{"compound": "AlN(10-10) fully covered with Al–NH2 and N–H groups (one adsorbate per top-layer Al or N)", "system": "band of the antisymmetric N-H stretch of hydrogen-bonded NH2 bonded to Al (2 modes per cell) at the reacting site after the step N-H* + N-Hf(NH2)3* → (N)2Hf(NH2)2* + NH3 (earlier: HfCl4 binds at N-H and loses Cl as HCl, then NH3 replaces the grafted group's Cl with NH2, releasing HCl (three times)), supercell cross-section 0.9 nm²", "method": "r2SCAN+rVV10", "remark": "not checked against measurements; the product may have lower forms", "integrated IR absorption intensity per cell, polarised along the surface normal [km/mol]": 0.3}
{"compound": "amorphous InGaZnO4 slab bearing 6.9 OH per square nanometer of surface", "system": "band of the Ga-O stretch of OH bonded to Ga (the higher in wavenumber of 2 such; one mode per cell) at the reacting site before the step O-H* + SiMe3(NMe2) → O-SiMe3* + HNMe2, supercell cross-section 1.2 nm²", "method": "rev-vdW-DF2", "remark": "not checked against measurements; one small patch, and a learned potential made the glass", "integrated IR absorption intensity per cell, polarised along the surface normal [km/mol]": 23}
{"compound": "β-Si3N4(0001) covered with NH2 (6.0 nm⁻²) and NH (6.0 nm⁻²)", "system": "band of the bend of NH bonded to Hf and Si (one mode per cell) at the reacting site after the step N-H* + N-HfCl3* → (N)2HfCl2* + HCl (earlier: HfCl4 binds at N-H and loses Cl as HCl), supercell cross-section 1.5 nm²", "method": "r2SCAN+rVV10", "remark": "not checked against measurements; the product may have lower forms", "integrated IR absorption intensity per cell, polarised along the surface normal [km/mol]": 23}
{"compound": "(2×1)-reconstructed Si(100) surface with each dimer atom capped by a single H", "system": "band of the Si-Cl stretch of Cl bonded to Si (one mode per cell) at the reacting site after the step Si-H* + HfCl4 → Si-Cl* + HfHCl3, supercell cross-section 1.2 nm²", "method": "r2SCAN+rVV10", "remark": "not checked against measurements; the product may have lower forms", "integrated IR absorption intensity per cell, polarised along the surface normal [km/mol]": 26}
{"compound": "(SH + H)/Ge(100)-(2×1) with one pair on every dimer and all pairs oriented alike along the row", "system": "band of the Hf-N stretch of N bonded to two C and Hf (mixed with the rock of CH3 bonded to N; symmetric N-C stretch of CH3 bonded to N; 2 modes per cell) at the reacting site after the step S-H* + Hf(NMe2)4 → S-Hf(NMe2)3* + HNMe2, supercell cross-section 1.3 nm²", "method": "GGA-PBEsol", "remark": "not checked against measurements; the product may have lower forms; rough, from few k-points", "infrared intensity per cell, sum of the two in-plane polarizations [km/mol]": 48}
{"compound": "α-cristobalite SiO2(101) with 4.9 single silanols per nm²", "system": "band of the O-H stretch of OH bonded to Si (one mode per cell) at the reacting site before the step O-SiMe3* + AlMe3 → O-AlMe2* + SiMe4 (earlier: SiMe3(NMe2) binds at O-H and loses NMe2 as HNMe2), 1.6 nm² cell", "method": "GGA-PBEsol", "remark": "not checked against measurements; rough, from few k-points", "infrared intensity per cell, sum of the two in-plane polarizations [km/mol]": 250}
{"compound": "bare iridium (111) substrate", "system": "band of the bend of CH bonded to two C, Ir and Pt (mixed with the bend of CH bonded to two C and Pt; twist of CH2 bonded to C and Ir; the 2nd highest in wavenumber of 5 such; one mode per cell) at the reacting site after the step Pt(MeCp)Me3 → C9H15Pt* + H* (Pt(MeCp)Me3 dissociates at a C-H bond of the ring's methyl), supercell cross-section 1.0 nm²", "method": "r2SCAN+rVV10", "remark": "not checked against measurements; the product may have lower forms", "integrated IR absorption intensity per cell, polarised along the surface normal [km/mol]": 0.0}
{"compound": "hydroxylated m-HfO2(-111) with 2.3 terminal and 2.3 bridging OH groups per nm²", "system": "band of the O-H stretch of OH bonded to two Hf (one mode per cell) at the reacting site after the step O-H* + RuCp2 → O-Ru(C5H5)* + CpH, supercell cross-section 1.3 nm²", "method": "r2SCAN+rVV10", "remark": "not checked against measurements; the product may have lower forms", "integrated IR absorption intensity per cell, polarised along the surface normal [km/mol]": 2.7}
{"compound": "bare molybdenum (110) substrate", "system": "band of the antisymmetric deformation of CH3 bonded to N (the higher in wavenumber of 2 such; 2 modes per cell) at the reacting site before the step NMe2* → MeN=CH2* + H* (earlier: NMe2 is adsorbed alone), supercell cross-section 1.1 nm²", "method": "GGA-PBEsol", "remark": "not checked against measurements", "integrated IR absorption intensity per cell, polarised along the surface normal [km/mol]": 9.3}
{"compound": "H2S-covered zinc-blende ZnS(110) (one molecule per topmost Zn, degree of dissociation into SH and H equal to 1/3)", "system": "band of the rock of SH2 bonded to Zn (the lower in wavenumber of 2 such; 2 modes per cell) at the reacting site after the step S-H* + MoO2Cl2 → S-MoO2Cl* + HCl, supercell cross-section 1.2 nm²", "method": "rev-vdW-DF2", "remark": "not checked against measurements; the product may have lower forms", "integrated IR absorption intensity per cell, polarised along the surface normal [km/mol]": 0.1}
{"compound": "hydroxylated (0001) surface of α-Al2O3 at a bridging OH coverage of 15.3 nm⁻²", "system": "band of the bend of CH bonded to two C (the 7th highest in wavenumber of 9 such; one mode per cell) at the reacting site after the step O-H* + SiPh(OMe)3 → O-SiPh(OMe)2* + MeOH, supercell cross-section 1.4 nm²", "method": "r2SCAN+rVV10", "remark": "not checked against measurements; the product may have lower forms", "integrated IR absorption intensity per cell, polarised along the surface normal [km/mol]": 0.7}
{"compound": "bare W(110)", "system": "band of the rock of CH3 bonded to N (the highest in wavenumber of 3 such; one mode per cell) at the reacting site after the step SiMe3(NMe2) → SiMe3* + NMe2*, 1.1 nm² cell", "method": "GGA-PBEsol", "remark": "not checked against measurements; the product may have lower forms", "integrated IR absorption intensity per cell, polarised along the surface normal [km/mol]": 3.7}
{"compound": "bare ruthenium (0001) substrate", "system": "band of the symmetric Ru-Si stretch of SiH bonded to three Ru (mixed with the wag of H bonded to Ru and Si; one mode per cell) at the reacting site before the step Cl* + SiH3* → SiH3Cl (earlier: SiH3Cl dissociates at its bond to Cl), supercell cross-section 1.0 nm²", "method": "rev-vdW-DF2", "remark": "not checked against measurements", "integrated IR absorption intensity per cell, polarised along the surface normal [km/mol]": 1.8}
{"compound": "Si0.5Ge0.5(100) decorated with OH on each dimer's Si atom and H on its Ge atom, zigzag along the row", "system": "band of the bend of GeH bonded to Ge and two Si (the higher in wavenumber of 2 such; one mode per cell) at the reacting site after the step O-H* + MoO2Cl2 → O-MoO2Cl* + HCl, supercell cross-section 1.2 nm²", "method": "GGA-PBEsol", "remark": "not checked against measurements; one random arrangement of the alloy; the product may have lower forms", "integrated IR absorption intensity per cell, polarised along the surface normal [km/mol]": 0.3}
{"compound": "bare Co(0001)", "system": "band of the symmetric Co-F stretch of F bonded to three Co (one mode per cell) at the reacting site after the step MoF6 → MoF5* + F*, 0.8 nm² cell", "method": "r2SCAN+rVV10", "remark": "not checked against measurements; the product may have lower forms", "integrated IR absorption intensity per cell, polarised along the surface normal [km/mol]": 2.7}